Simulation summary

An O atom (bonded to 2 In, 1 Ga and 1 Zn; 2.52 Å from the defect) at interstitial H (charge -1; as H on metal; nearest metals In at 1.8 Å, In at 1.9 Å, Ga at 2.7 Å, Ga at 3.2 Å and In at 3.4 Å) in amorphous phase of In-Ga-Zn-O with 2:2:1 cation stoichiometry was studied in LAK on r2SCAN geometries (remark: such values missed their lab check; a learned potential made the glass; usually not the lowest form at this charge), where its quadrupole coupling C_Q of ¹⁷O equals -2.00 MHz.

Within r2SCAN+rVV10, a (111)-oriented SrTiO$_{3}$/LaAlO$_{3}$ perovskite superlattice (layer thicknesses of 3 and 1 cation planes, stress-free P1 structure) (remark: not checked against measurements) is found to have an effective coordination number of La of 11.1, a largest displacement of La from its ideal site of 0.01 Å, a mean bond length of Ti of 1.946 Å, a shortest bond of Ti of 1.907 Å, an effective coordination number of Ti of 6 and a largest displacement of Ti from its ideal site of 0.09 Å.

Within PBEsol, a single Ru adatom on one layer of pseudomorphic Al on Ru(0001) (remark: the same calculation in r2SCAN+rVV10 missed its lab check on metal adatoms; the added element's arrangement is assumed) is found to have an adsorption energy from the free atom (negative if bound) of -6.194 eV.

Within r2SCAN+rVV10, one Cl2 molecule in low-density amorphous form of SiO$_{2}$ (at one supercell's bottleneck, ringed by 9 Si and 9 O atoms and centred 2.82 Å from the nearest atom of the empty host, with a closest Cl–O contact of 2.96 Å) (remark: not checked against measurements; the glass is a bond-switching model) is found to have a barrier to permeation (highest point of the easiest path through the glass, relative to the free gas) of -0.10 eV, a barrier to diffusion (highest point of the easiest path through the glass, relative to the lowest site) of 0.41 eV and a zero-point correction to the barrier to permeation of 0.03 eV.

Within harmonic transition-state theory on RPBE//rev-vdW-DF2, the surface reaction hfac(ads) + N$_{2}$H$_{4}$(ads) → Hhfac(ads) + NH$_{2}$NH(ads) on Cu(111) (Hhfac: hexafluoroacetylacetone (enol), hfac: hexafluoroacetylacetonate) (remark: a lower minimum lies just before the saddle) is found to have a log10 of the forward rate constant in s⁻¹ (200 °C, per site at unit coverages) of 8.0, a log10 of the forward rate constant in s⁻¹ (300 °C, per site at unit coverages) of 8.6 and a log10 of the forward rate constant in s⁻¹ (400 °C, per site at unit coverages) of 9.0.

gaseous WHCl (name: chlorohydridotungsten) was studied in binary-encounter-Bethe (BEB) theory on Hartree-Fock orbitals with an ωB97M-V threshold (remark: not checked against measurements; Hartree-Fock's electronic state may differ from DFT's), where its total electron-impact ionization cross section at 70 eV equals 9.45 Å², its total electron-impact ionization cross section at 100 eV equals 8.95 Å², its total electron-impact ionization cross section at 200 eV equals 6.88 Å², its total electron-impact ionization cross section at 500 eV equals 3.95 Å² and its total electron-impact ionization cross section at 1000 eV equals 2.38 Å².

Within transition-state theory on HSE06-D3(BJ)//r2SCAN+rVV10, the reaction O-H* + Ru(PhEt)(Et-chd) → O-Ru(Et-chd)(PhEt·H)* (Ru(PhEt)(Et-chd) = (1-ethyl-1,4-cyclohexadiene)(ethylbenzene)ruthenium) on amorphous Ta$_{2}$O$_{5}$ film surface with an areal OH density of 4.7/nm² (10 Pa gas pressure, 1.27 nm² cell) (remark: r2SCAN+rVV10 missed its lab check on sticking probabilities; a lower path may exist; one patch of a glass that a learned potential made; the slab has a lower form; with estimated vibrations) is found to have a log10 of the rate constant of the reaction from the adsorbed state in s⁻¹ (250 °C) of 1.1.

Within rev-vdW-DF2//r2SCAN+rVV10, the reaction Ga* + F* + HNMe2(g) → Ga(NMe2)* + HF(g) at a top Ga atom (originally bonded to 5 F) on 5-coordinated surface site of GaF$_{3}$ (01-12) (lateral cell area of 2.01 nm²) (remark: not checked against measurements; a state may be metastable; a structure isn't fully relaxed; its electronic state is in doubt) is found to have a reaction energy of the ligand's uptake of 1.24 eV.